Calculated properties

[HSE06] HfZr₂SiC₄ (#156), under 5 GPa: volume strain ε_V = -2.875 %
[LDA] Ca₂SnSe₄ (#65) (remark: doubtful: the gap is so narrow that the bands may be inverted): hole effective mass m_h* harmonically averaged over directions = 0.294 m0
[WC] Fe3CoSi4 (R3), +1.2% biaxial strain in the (0001) plane: density of states N(E) averaged over approximately E_F ± 0.2 eV = 0.819 states/eV per atom, spin polarization near the Fermi level = 8.10 %, largest atomic spin magnetic moment = 0.550 μ_B
[HSE06] elpasolite Cs₂NaBiBr₆: theoretical direct band gap = 4.103 eV, hole effective mass m_h* harmonically averaged over directions = 1.899 m0